DFT results

anion-doped polar o-HfO₂ with 3.12% of the anion sites occupied by N and 1.56% of the O sites vacant as charge compensation, (001)-oriented film, 0% biaxial strain, Hf₃₂O₆₁N₂ supercell by r²SCAN+rVV10 → mean net Bader charge of Hf 2.72 e, mean net Bader charge of O -1.37 e, mean net Bader charge of N -1.74 e
Hf₀.₅Zr₀.₅O₂ in the antipolar orthorhombic Pbca structure with a non-compensated O vacancy content of 1.56% (per O site), epitaxially strained to the (001) plane of the polar phase at +2% biaxial strain, in its own lowest-energy orientation, single Hf₁₆Zr₁₆O₆₃ SQS by r²SCAN+rVV10 → mean net Bader charge of Hf 2.73 e, mean net Bader charge of Zr 2.61 e, mean net Bader charge of O -1.36 e